α-cristobalite SiO2(101) with 4.9 single silanols per nm², reaction O-BMe2* + O3 → O-BMe(OOOMe)* (oxidant's insertion; following O-H* + BMe3 → O-BMe2* + CH4; the grafted B is bonded to one O of the surface), 1.63 nm² cell; r2SCAN+rVV10 (remark: not checked against measurements; a barrierless path may exist; a lower path may exist; one determinant describes ozone poorly; other bonds change too); E<sub>a</sub> from the adsorbed state: 0.19 eV; transition state energy with respect to the isolated reactants: -0.14 eV; reverse reaction barrier: 3.16 eV; overall energy barrier (largest rise from any state to a later one): 0.19 eV